DFT results

1. Zr at the Σ7 (0001) twist GB in hcp Ru, Ru substitutional site, 1.1 Å off the boundary plane, 1 solute/1.33 nm²: r2SCAN meta-GGA (remark: this method missed its lab check) solute binding energy relative to a substitutional site in bulk Ru, negative if bound -0.51 eV